compound & space group & method & E$_f$ [eV per atom] & measured \\
\hline
Cs$_2$GeF$_6$ (cesium hexafluorogermanate) & Fm$\bar{3}$m, No. 225 & r2SCAN & -3.0 & - \\
Na$_2$Mg(CO$_3$)$_2$ & R$\bar{3}$m, No. 166 & r2SCAN & -2.0 & - \\
Sc2O3 & R-3c & r2SCAN & -3.8 & Sc2O3 (Ia-3): formation enthalpy -455.4 kcal/mol (298 K) \\
Cs$_2$SnF$_6$ (cesium hexafluorostannate) & P$\bar{3}$m1, No. 164 & r2SCAN+rVV10 & -3.1 & - \\
LuInSe$_2$ & R$\bar{3}$m, No. 166 & r2SCAN+rVV10 & -1.4 & - \\
CsAg$_2$TaSe$_4$ & Ama2, No. 40 & r2SCAN+rVV10 & -0.8 & - \\
Zn$_3$BeTe$_4$ & P$\bar{4}$3m, No. 215 & r2SCAN+rVV10 & -0.5 & - \\
Li$_3$LaBi$_2$ & P$\bar{3}$m1, No. 164 & r2SCAN & -0.9 & - \\
KCaP & P4/nmm, No. 129 & r2SCAN & -1.0 & - \\
marcasite-type osmium diphosphide & - & r2SCAN & -0.6 & formation enthalpy -31.5 kcal/mol (298 K) \\
LiZnSb (lithium zinc antimonide) & P4/nmm, No. 129 & r2SCAN & -0.4 & - \\
BaAgP & P63/mmc & r2SCAN & -0.9 & - \\